Computed values

ordered MoSe1.5Te0.5 in R3m, neutral Te vacancy, 24-atom cell, chemical potentials of the pure elements by HSE06 hybrid DFT (remark: doubtful: it includes the strain energy of another functional's geometry) => formation energy 2.32 eV
ZrTe, neutral Zr vacancy in a sheet, 36-atom cell, Zr-rich by r2SCAN+D3(BJ)-ATM (remark: doubtful: it includes the strain energy of another functional's geometry) => formation energy 0.94 eV
CdHg3Zn4Te8 in Pmm2, neutral Te vacancy (next to 4 Zn), 32-atom cell, from the pure elements by r2SCAN+SOC (remark: doubtful: it includes the strain energy of another functional's geometry) => formation energy 3.46 eV
Y2FeIrGa4 in Amm2, neutral antisite Ir on the Y sublattice (next to 2 Fe, 10 Ga, 3 Ir and 2 Y), 32-atom cell, chemical potentials of the pure elements by r2SCAN meta-GGA (remark: not the ground state) => formation energy 2.92 eV
ordered In0.5Ga0.25Al0.25P in Amm2, neutral Ga self-interstitial, 32-atom cell, chemical potentials of the pure elements by DFT (PBEsol) => formation energy 2.99 eV
Ba4CaInAl5 in P-6m2, neutral antisite In on the Ca sublattice, 44-atom cell, chemical potentials of the pure elements by HSE06 hybrid DFT (remark: doubtful: it includes the strain energy of another functional's geometry) => formation energy 0.49 eV
SrCa8Pd6 in R-3, neutral Sr self-interstitial, 30-atom cell, chemical potentials of the pure elements by r2SCAN meta-GGA => formation energy 0.49 eV
Pb3Cd3S5Se in P1, neutral antisite Pb on the S sublattice (site 3 of 5), 24-atom cell, chemical potentials of the pure elements by PET-OMAD-S (machine-learned potential) => formation energy 2.72 eV
Ta2IrGa3 in P63/mmc, neutral Ga vacancy, 36-atom cell, from the pure elements by DFT (PBEsol) => formation energy 1.47 eV
Mg2BiN in R-3m, neutral Bi self-interstitial, 28-atom cell, chemical potentials of the pure elements by SevenNet-0 (machine-learned potential) => formation energy 2.34 eV
Sr5Au2Sn5 in C2/m, neutral Sr vacancy (next to 1 Au, 8 Sn and 5 Sr), 36-atom cell, chemical potentials of the pure elements by PET-OMAD-S (machine-learned potential) => formation energy 2.03 eV
CsK2CdF5 in Immm, neutral antisite K on the Cs sublattice, 36-atom cell, chemical potentials of the pure elements by r2SCAN+D3(BJ)-ATM => formation energy 0.35 eV
MgMn2Cl6 in C2/m, neutral Cu interstitial defect, 36-atom cell, chemical potentials of the pure elements by SevenNet-l3i5 (machine-learned potential) (remark: not the ground state; doubtful: it includes the strain energy of another functional's geometry) => formation energy 0.98 eV
Zr4ZnN3 in P63/mmc, neutral Zr vacancy (6-fold site), 48-atom cell, chemical potentials of the pure elements by PET-OMAD-S (machine-learned potential) => formation energy 4.34 eV
TaRu2RhAl2 in P4mm, neutral Al vacancy (next to 5 Al, 4 Rh, 4 Ru and 1 Ta), 48-atom cell, chemical potentials of the pure elements by r2SCAN meta-GGA (remark: doubtful) => formation energy 3.91 eV
Sc3AlO6 in C2/m, neutral O vacancy (3-fold site), 40-atom cell, chemical potentials of the pure elements by r2SCAN+rVV10 (remark: doubtful: it includes the strain energy of another functional's geometry) => formation energy 6.84 eV
ZrTiSnS6 in P3m1, neutral Ti vacancy, 36-atom cell, chemical potentials of the pure elements by r2SCAN+rVV10 (remark: doubtful: it includes the strain energy of another functional's geometry) => formation energy 8.16 eV
Ga5Al3As2Sb6 in Pm, neutral Ga-on-Sb antisite (site 6 of 6), 32-atom cell, from the pure elements by r2SCAN+rVV10 (remark: doubtful: it includes the strain energy of another functional's geometry) => formation energy 1.26 eV
Ta3Ru4Cu in Pmmm, neutral Ru vacancy (next to 6 Ru and 8 Ta), 32-atom cell, chemical potentials of the pure elements by BEEF-vdW (remark: doubtful: it includes the strain energy of another functional's geometry) => formation energy 1.92 eV
ScSi2TaO8 in I-4, neutral Si vacancy (site 1 of 2), 48-atom cell, chemical potentials of the pure elements by DFT (PBEsol) => formation energy 14.03 eV
Cu2MnGaSe4 in I-42m, neutral Mn vacancy, 32-atom cell, chemical potentials of the pure elements by r2SCAN meta-GGA (remark: doubtful: it includes the strain energy of another functional's geometry) => formation energy 2.72 eV
Fe6Ga2B in P31m, neutral Ga vacancy, 27-atom cell, from the pure elements by MACE-MPA-0 (machine-learned potential) => formation energy 1.86 eV
TaMoS4 in R3m, neutral S vacancy (site 4 of 4), 24-atom cell, chemical potentials of the pure elements by vdW-DF-C09 (remark: doubtful: it includes the strain energy of another functional's geometry) => formation energy 3.95 eV
IrPt3Ge4 in Pm, neutral Ge vacancy (next to 2 Ge, 1 Ir and 5 Pt), 32-atom cell, chemical potentials of the pure elements by r2SCAN meta-GGA => formation energy 1.57 eV